## CoNiTe4 (space group P21/c)
r2SCAN meta-GGA results
mean Ni–neighbor distance (6 nearest neighbors): 2.643 angstrom
mean Co–neighbor distance (6 nearest neighbors): 2.585 angstrom